crystal & space group & system & theory & remark & result \\
\hline
GeSb2Te4 & R-3m & -2.4% biaxial strain in the (0001) plane & PET-OMat-S (machine-learned potential) & - & strain energy 1.996 meV atom⁻¹; direction-averaged in-plane stress σ$_{ip}$ (positive for tension) -0.523 GPa \\
calcite-type InBO3 & R-3c & -1.5% biaxial strain in the (0001) plane & PBEsol & - & strain energy 4.990 meV atom⁻¹; direction-averaged in-plane stress σ$_{ip}$ (positive for tension) -4.863 GPa \\
Na2TiO3 & C2/c & +1% uniaxial strain along [001], other dimensions held & PET-OMAD-S (machine-learned potential) & - & strain energy 0.581 meV atom⁻¹; uniaxial stress (tension positive) 1.710 GPa \\
LiInO2 & P4/nmm & +1.5% biaxial strain in the (001) plane & PBE+D3(BJ) & - & strain energy 2.208 meV atom⁻¹; direction-averaged in-plane stress σ$_{ip}$ (positive for tension) 2.312 GPa \\
orthorhombic Ga$_3$Au & Amm2 & +4.5% biaxial strain in the (001) plane, other dimensions held & PBEsol & doubtful & strain energy 27.05 meV atom⁻¹ \\
orthorhombic TaNb$_3$As$_2$Bi$_2$ & Pmm2 & +4.5% uniaxial strain along [001] & LDA & - & strain energy 14.22 meV atom⁻¹; uniaxial stress (tension positive) 5.093 GPa \\
monoclinic Bi$_2$SbGaTe$_6$ & Cm & -1.5% biaxial strain in the (100) plane & rev-vdW-DF2 & - & strain energy 2.716 meV atom⁻¹; direction-averaged in-plane stress σ$_{ip}$ (positive for tension) -0.858 GPa \\
AlFe$_2$O$_4$ spinel & Fd-3m & +1.5% biaxial strain in the (111) plane, other dimensions held & CHGNet 0.3.0 (machine-learned potential) & - & strain energy -0.026 meV atom⁻¹; direction-averaged in-plane stress σ$_{ip}$ (positive for tension) 3.837 GPa \\
tetragonal SnHf$_4$GeSi$_2$O$_{16}$ & P-4m2 & +1.5% biaxial strain in the (001) plane & PET-OMat-S+D3(BJ) (machine-learned potential) & - & strain energy 5.697 meV atom⁻¹; direction-averaged in-plane stress σ$_{ip}$ (positive for tension) 5.051 GPa \\
cubic Zn$_2$PdTi & Fm-3m & +2.4% uniaxial strain along [110], other dimensions held & PET-MAD-S 1.6 (machine-learned potential) & - & strain energy 5.669 meV atom⁻¹; uniaxial stress (tension positive) 5.136 GPa \\
monoclinic LuLa$_3$O$_6$ & Pm & +5.4% shear strain between [001] and [010] & PET-OMat-S (machine-learned potential) & - & strain energy 6.356 meV atom⁻¹; shear stress 2.336 GPa \\
Ta2NbSi6 & C222 & -1.5% biaxial strain in the (001) plane, other dimensions held & CHGNet 0.3.0 (machine-learned potential) & - & strain energy 6.669 meV atom⁻¹; direction-averaged in-plane stress σ$_{ip}$ (positive for tension) -4.686 GPa \\
SnZrS$_2$Se$_2$ & - & sheet, +2% uniaxial strain along a shortest lattice vector & PBE & - & strain energy 2.996 meV atom⁻¹; in-plane uniaxial stress (+ tensile, − compressive) 1.095 N/m \\
monoclinic Al$_3$InZn$_2$O$_8$ & Cm & +2% uniaxial strain along [100], other dimensions held & MACE-MPA-0 (machine-learned potential) & - & strain energy 4.026 meV atom⁻¹; uniaxial stress (tension positive) 5.847 GPa \\
InI & - & sheet, +1% uniaxial strain in its plane, at right angles to a shortest lattice vector & PBE & - & strain energy 0.077 meV atom⁻¹; in-plane uniaxial stress (+ tensile, − compressive) 0.077 N/m \\
tetragonal TaAlSr$_2$O$_6$ & P4/mmm & +1% biaxial strain in the (001) plane & PET-MAD-S 1.6 (machine-learned potential) & - & strain energy 2.734 meV atom⁻¹; direction-averaged in-plane stress σ$_{ip}$ (positive for tension) 3.590 GPa \\
InCr3O4Cl4 & - & sheet, +1.5% biaxial strain in its plane & PET-OMat-S (machine-learned potential) & - & strain energy 4.538 meV atom⁻¹; mean in-plane 2D stress (positive = tensile) 2.120 N/m \\
Al$_2$ZnO$_4$ spinel & - & +3% biaxial strain in the (001) plane & PBE & - & strain energy 13.32 meV atom⁻¹; direction-averaged in-plane stress σ$_{ip}$ (positive for tension) 7.261 GPa \\
10H-SiC & P3m1 & +2% uniaxial strain along [1-100], other dimensions held & GFN1-xTB (tight binding) & - & strain energy 5.477 meV atom⁻¹; uniaxial stress (tension positive) 7.672 GPa \\
SnSi2 & Imm2 & +2.25% shear strain between [010] and [001] & GFN1-xTB (tight binding) & - & strain energy 1.479 meV atom⁻¹; shear stress 0.839 GPa \\
calcite CaCO$_3$ & - & +1.6% biaxial strain in the (0001) plane & PET-OMat-S (machine-learned potential) & - & strain energy 2.715 meV atom⁻¹; direction-averaged in-plane stress σ$_{ip}$ (positive for tension) 2.081 GPa \\
Li2Co3NbO8 & P63mc & +2.4% uniaxial strain along [11-20] & PBE & - & strain energy 3.322 meV atom⁻¹; uniaxial stress (tension positive) 4.852 GPa \\
rhombohedral Sb$_2$Se$_2$Te & R3m & +3% biaxial strain in the (0001) plane & PET-MAD-S 1.6+D3(BJ) (machine-learned potential) & - & strain energy 11.29 meV atom⁻¹; direction-averaged in-plane stress σ$_{ip}$ (positive for tension) 2.054 GPa \\
tetragonal CsSi & I4$_1$/acd & +1.5% biaxial strain in the (100) plane & MACE-MPA-0 (machine-learned potential) & - & strain energy 1.343 meV atom⁻¹; direction-averaged in-plane stress σ$_{ip}$ (positive for tension) 0.357 GPa \\